HISS gives CaCuPtGe2 (I-4m2) a density of states within about 0.4 eV of the Fermi level of 0.347 states/eV per atom. HSE gives a neutral La-on-Sc antisite (next to 12 Al and 4 Sc) in LaSc3Al8 (Cm) (36-atom cell) a density of states within about 0.4 eV of the Fermi level of 0.453 states/eV per atom. r²SCAN predicts that a substitutional Ta impurity at the Cu site (Ta_Cu) in θ-Al2Cu (25% Ta doping) has a density of states within about 0.4 eV of the Fermi level of 0.375 states/eV per atom. r²SCAN predicts that Sc substituting for Ti in TiRh3 (Pm-3m) (1 in 8) has a density of states within about 0.4 eV of the Fermi level of 0.851 states/eV per atom. MS0 predicts that SrLaPt2P2 (No. 194) has a density of states within about 0.4 eV of the Fermi level of 0.320 states/eV per atom. HSE06+D3(BJ) gives NbSeS (No. 8) a density of states within about 0.4 eV of the Fermi level of 0.624 states/eV per atom. GGA-PBEsol predicts that Ag substituting for Mg in Ca5Mg (P-6m2) (1 in 4) has a density of states within about 0.4 eV of the Fermi level of 1.202 states/eV per atom. r²SCAN gives neutral antisite N on the Ga sublattice (N_Ga) (4-fold site) in Ba6Ga5N (No. 167) (24-atom supercell) a density of states within about 0.4 eV of the Fermi level of 0.531 states/eV per atom.